{"compound": "Cr3Rh4", "space_group": "I4/mmm", "method": "PBEsol", "remark": "without LO-TO splitting", "highest zone-center phonon frequency [cm⁻¹]": 335}